{"compound": "monoclinic hafnium oxide", "space_group": "P2₁/c", "system": "defect pair of an Y-for-Hf substitution and the H interstitial (Y_Hf–Hᵢ), total spin moment of 1 μB in the +1 charge state and 0 μB in the 0 charge state", "method": "DD-r2SCAN", "remark": "such values missed their lab check", "vertical emission energy for radiative electron capture at charge state +1 [eV]": 4.41}
{"compound": "4H-silicon carbide", "system": "Fe-for-Si substitution (Fe_Si), Si_h site, net magnetic moment 5 μB when the charge is -1 and 4 μB when it is -2", "method": "DD-r2SCAN", "remark": "such values missed their lab check", "vertical emission energy for radiative electron capture at charge state -1 [eV]": 0.12, "vertical electron photoionization energy of the defect in charge state -2 [eV]": 0.65, "vertical emission energy for radiative hole capture at charge state -2 [eV]": 2.85, "E_opt (vertical), hole photoionization to the valence band from charge -1 [eV]": 3.38}